| Compound | Space group | Theory | Result |
|---|---|---|---|
| tetragonal HfRh₄Zn₂Ge | P4/mmm, #123 | DFT (r2SCAN) | Hf-5d N(EF) per eV per Hf atom 0.15; Rh-4d N(EF) per eV per Rh atom 0.21; Zn-3d N(EF) per eV per Zn atom 0.004; Ge-4s N(EF) per eV per Ge atom 0.065; Ge-4p N(EF) per eV per Ge atom 0.15 |
| orthorhombic SrAu₁₀Ga₂ | Fmmm, #69 | DFT (r2SCAN) | Sr-4d N(EF) per eV per Sr atom 0.23; Au-5d N(EF) per eV per Au atom 0.074; Ga-4s N(EF) per eV per Ga atom 0.14; Ga-4p N(EF) per eV per Ga atom 0.29 |